ordered In0.2Al0.8N (130) surface [I-4, tetragonal] by r²SCAN+rVV10 => surface energy σ 3.03 J m-2
Mo3S6Se2W (0001) surface [P-6m2, hexagonal] by r²SCAN+rVV10 => surface energy σ 0.19 J m-2
type-II clathrate Si (331) surface by r2SCAN => surface energy σ 1.20 J m-2 [experiment: Si (phase not stated): surface energy 1.8 J/m² (single crystal, 77 K, fracture surface energy, in liquid N2, cleavage fracture)]
Cu2Te2V (001) surface [I-42d, tetragonal] by r²SCAN+rVV10 => surface energy σ 0.57 J m-2
NiPtS2 [Pmna], (211) surface, no spin by r2SCAN => surface energy σ 1.00 J m-2
Mg3H4O [Cmcm], (021) surface by r²SCAN+rVV10 => surface energy σ 0.67 J m-2
Ga3HN3Na (10-10) surface [P3m1, trigonal] by r2SCAN (remark: may be polar) => surface energy σ 1.49 J m-2
O9Pa2Th2 (10-10) surface [P-3m1, trigonal] by r2SCAN => surface energy σ 1.14 J m-2
AlGaH2Nb2Ti4 (104) surface [Amm2, orthorhombic] by PBEsol => surface energy σ 2.17 J m-2
Mg5SiSb [P4/mmm], (112) surface by r2SCAN => surface energy σ 0.41 J m-2
Ge2PbSnTe4 (11-20) surface [R3m, rhombohedral] by r²SCAN+rVV10 => surface energy σ 0.44 J m-2
Cu3Ge5P6 [I-43m], (211) surface by r²SCAN+rVV10 (remark: may be polar) => surface energy σ 1.07 J m-2
NiPdRh2Y4 (0001) surface [R-3m, rhombohedral], spin-unpolarized by PBEsol => surface energy σ 1.34 J m-2
Co3Fe8Ni (02-21) surface [P-3m1, trigonal] by r2SCAN => surface energy σ 2.48 J m-2
O2PtZn (101) surface [P-4m2, tetragonal] by r2SCAN => surface energy σ 1.24 J m-2
BiCsSn (101) surface [Imm2, orthorhombic] by r2SCAN => surface energy σ 0.19 J m-2
In4Bi3 [Cmcm], (061) surface by r²SCAN+rVV10 (remark: perhaps lowered by a distortion) => surface energy σ 0.53 J m-2
AlFeK2Mn4O12 (001) surface [C2/m, monoclinic] by r²SCAN+U => surface energy σ 0.40 J m-2
rocksalt SeSn (100) surface [Fm-3m, cubic] by r²SCAN+rVV10 => surface energy σ 0.34 J m-2
S2V (111) surface [I-4m2, tetragonal] by r2SCAN (remark: perhaps lowered by a distortion) => surface energy σ 0.26 J m-2
B2GaTi2 (11-20) surface [P-6m2, hexagonal] by r2SCAN => surface energy σ 2.50 J m-2
AcO3Ti (121) surface [Pnma, orthorhombic] by r2SCAN => surface energy σ 1.13 J m-2
Ag2GeTe3 (101) surface [Cc, monoclinic] by r²SCAN+rVV10 (remark: may be polar) => surface energy σ 0.43 J m-2
BNi4Si (11-21) surface [P-6, hexagonal], spin-unpolarized by r2SCAN => surface energy σ 2.29 J m-2
NO2F [Cc], (20-1) surface by r²SCAN+rVV10 => surface energy σ 0.18 J m-2
InO6Sb3 (100) surface [I-42m, tetragonal] by r²SCAN+rVV10 => surface energy σ 0.92 J m-2
B2MgO6Ti (10-17) surface [R-3, rhombohedral] by r2SCAN => surface energy σ 1.00 J m-2
F6MgMnNi (012) surface [Pna21, orthorhombic] by r²SCAN+U => surface energy σ 0.76 J m-2
Al2LiSc (311) surface [Fm-3m, cubic] by r²SCAN+rVV10 => surface energy σ 1.37 J m-2
Al4MgN10Ti5 (01-13) surface [P3m1, trigonal] by r2SCAN => surface energy σ 2.13 J m-2
Ge4Hf3Ni4Ti (100) surface [I-42m, tetragonal], spin-unpolarized by r2SCAN => surface energy σ 2.25 J m-2
C3ReTi2 (10-10) surface [P63/mmc, hexagonal] by r2SCAN => surface energy σ 2.39 J m-2